Calculated properties

Compound  Symmetry  Case  Functional  Result
Mg2ZnO3  P-3m1  +1.2% biaxial strain in the (0001) plane  DFT (LDA)  strain energy per atom 3.317 meV per atom; average of the two in-plane principal stresses (tension taken as positive) 4.454 GPa
CoNi3  Cmmm, orthorhombic  ε_biax = +2% in the (001) plane, all other strains zero  MEAM (force field)  strain energy per atom 12.27 meV per atom; average of the two in-plane principal stresses (tension taken as positive) 8.499 GPa
Al3NPAs  P3m1, trigonal  under uniaxial strain of -2.4% in the [0001] direction  r2SCAN+D4  strain energy per atom 6.509 meV per atom; tension-positive uniaxial stress -4.898 GPa
KCd4P3  R-3m, rhombohedral  ε_biax = +3% in the (0001) plane, all other strains zero  PBEsol+D3(BJ)  strain energy per atom 17.67 meV per atom; average of the two in-plane principal stresses (tension taken as positive) 3.819 GPa